| compound | space group | system | method | near-Fermi-level density of states (DOS, window half-width ≈ 0.4 eV) [states/eV per atom] |
|---|---|---|---|---|
| trigonal Si$_{2}$CGe | P3m1, #156 | point defect $\mathrm{B_{C}}$ (site 2 of 2), dopant: B, 25% | r2SCAN+D3(BJ) | 0.146 |